First-principles data

Calculations on the band of the bend of SiH bonded to three Si (2 modes per cell) at the reacting site after the step SiHCl3(g) → SiCl3* + H* (at the two atoms of one dimer (bare Si and bare Si)) on Si(001)-2×1 surface without adsorbates (supercell cross-section 2.4 nm²) with r2SCAN+rVV10 (remark: the product may have lower forms) yield an intensity-weighted band centre (harmonic) of 615 cm^-1 and an ω_harm (D in place of H) of 459 cm^-1.
With RPBE at r2SCAN's lattice, we obtain for N on O's site next to interstitial Na in alpha-quartz SiO2 (space group P3221) (charge +1, C1 symmetry, local vibrational mode: the highest of 2, an asymmetric Si-N-Si stretch, in a phonon gap) (remark: its lab check passed, but had no case like this) a wave number within the harmonic approximation of 988 cm^-1.